{"formula": "elementary step SiBr2* + * → SiBr* + Br* on Mo5Si3(110) with Si termination", "xc": "rev-vdW-DF2", "breaking Br-Si bond distance at the TS [Å]": 2.74, "abs(ν_imag) at the TS, rigid slab [cm^-1]": 96, "net charge on the adsorbate at the saddle point (Bader partitioning) [e]": -0.43, "zero-point vibrational energy correction to the forward reaction barrier [eV]": -0.01}